Computed values

potassium sulfhydrate (KSH) [P21/m], (001) slab / r2SCAN / E_surf 0.13 J/m2
CsCl-type CaTl [Pm-3m], (211) surface / r²SCAN+rVV10 / E_surf 0.85 J/m2
La2NiOsO6 (10-14) [R-3] / r2SCAN / E_surf 1.19 J/m2
HfTaFe4 [P-3m1], (10-12) surface / r²SCAN+rVV10 / E_surf 3.21 J/m2
Sc3Fe7B2 (01-15) [R-3m] / r2SCAN / E_surf 2.31 J/m2
Y3U2Ru4 (20-1) [C2/m] / r2SCAN / E_surf 1.33 J/m2
Zr3GeSi [Cmmm], (110) surface / r2SCAN / E_surf 1.94 J/m2
La-4310 (La4Ni3O10) [I4/mmm], (101) slab / r2SCAN / E_surf 1.38 J/m2